{"compound": "Ir₈Rh", "space_group": "I4/mmm", "system": "(100)-oriented surface, slab thickness = 16.2 Å", "method": "r2SCAN+SOC", "density of states within about 0.2 eV of the Fermi level [states/eV per atom]": 1.100}
{"compound": "PdNiAuIn₂", "space_group": "P3m1", "method": "r2SCAN", "density of states within about 0.2 eV of the Fermi level [states/eV per atom]": 0.465}